DFT results

r2SCAN+U shifted to the HSE06 gap run on TaTiCoO6 (P42nm) finished: direct-transition absorption onset at α = 1 × 10⁴ cm⁻¹ = 3.32 eV, calculated E_onset − Eg = 0.53 eV, direct-transition absorption onset at α = 10 × 10⁴ cm⁻¹ = 3.93 eV, direct optical absorption coefficient α at λ = 589 nm = 0.00 per μm, ideal solar cell efficiency η (thickness L = 0.5 μm, direct absorption) = 1.9 %